First-principles data

Task: estimate the first-order quasi-harmonic phonons in HSE06 (with r2SCAN's k-mesh correction) result for Cu₅Sn (F4̄3m, cubic).
Answer: absolute ratio of negative- to positive-Grüneisen mode contributions to thermal expansion at 300 K (HSE06) 0.00 %

Q: What does first-order quasi-harmonic phonons in HSE06 (with r2SCAN's k-mesh correction) give for Th3P4-type La₃Se₄?
A: The absolute ratio of negative- to positive-Grüneisen mode contributions to thermal expansion at 300 K (HSE06) is 0.00 %.